## vacuum-separated ZrO₂ (100) slab containing 8 cation planes and constructed from the tetragonal structure (space group P42/nmc), indexed on a 3.6 × 3.6 × 5.2 Å cell, 1×2 cell, bare
r2SCAN+rVV10 results
remark: not checked against measurements; it may have no barrier to the lower form; only metastable
mean Bader charge of the cations in cation layer 7 from the higher-vacuum-level face: 2.66 e
mean Bader charge of the cations in cation layer 8 from the higher-vacuum-level face: 2.61 e

## antipolar Pbca Hf₀.₅Zr₀.₅O₂ (210) slab in vacuum (12 cation layers), indexed on a 10.0 × 5.2 × 5.1 Å cell, Hf and Zr in alternate planes, bare
r2SCAN+rVV10 results
remark: not checked against measurements
mean Bader charge of the cations in cation layer 7 from the higher-vacuum-level face: 2.67 e
mean Bader charge of the cations in cation layer 8 from the higher-vacuum-level face: 2.67 e
mean Bader charge of the cations in cation layer 9 from the higher-vacuum-level face: 2.67 e
mean Bader charge of the cations in cation layer 10 from the higher-vacuum-level face: 2.67 e
mean Bader charge of the cations in cation layer 11 from the higher-vacuum-level face: 2.65 e
mean Bader charge of the cations in cation layer 12 from the higher-vacuum-level face: 2.58 e

## vacuum-separated HfO₂ (100) slab containing 16 cation planes and constructed from the tetragonal structure (space group P42/nmc), indexed on a 3.6 × 3.6 × 5.2 Å cell, bare
r2SCAN+rVV10 results
remark: not checked against measurements
average cation Bader charge in cation layer 7 from the surface (averaged over both surfaces): 2.67 e
average cation Bader charge in cation layer 8 from the surface (averaged over both surfaces): 2.67 e